First-principles data

## TeO$_{2}$ in the amorphous state, reaction Te-O + NH3 → Te-NH2 + H-O of one molecule with one Te-O bond, at one 2.12 Å bond picked for a low product, with the attacked Te bonded to 4 O, and the leaving O to 2 Te at an angle of 141° to the bond, before the molecule comes
r²SCAN+rVV10 results
remark: a learned potential made the glass
QTAIM charge of the attacked Te center: 2.43 e
Bader charge q(O) of the leaving atom: -1.16 e